Simulation summary

With r²SCAN, we obtain for trigonal GaAlNP (P3m1, trigonal) (ε_biax = +2% in the (0001) plane, all other strains zero) a strain energy per atom of 10.92 meV atom⁻¹ and an average in-plane normal stress (+ tensile, − compressive) of 5.530 GPa.